Computed values

Q: What does DFT-HSE06 give for CaMg3F8 (Pm-3m) (remark: doubtful: the cell and its end members may not have kept one structure)?
A: The CaF2–MgF2 mixing energy (Fm-3m endmembers as reference) is 44.64 meV/atom.

Task: estimate the MS-PBEl result for Mn-site Fe (Fe_Mn) in ZrTi3Mn2 (P4/mmm) (1 in 8) (remark: doubtful: it includes the strain energy of another functional's geometry).
Answer: substitution energy E_sub -0.42 eV

Q: What does BEEF-vdW give for GeCr2VSeS5 (P1) (remark: doubtful: it includes the strain energy of another functional's geometry)?
A: The GeCr2VSe6–GeCr2VS6 mixing energy (R3 endmembers as reference) is 9.735 meV/atom.

Q: What does DFT-HSE06 give for MgZnAgF5 (Cmc21)?
A: The theoretical VBM–CBM gap is 3.89 eV.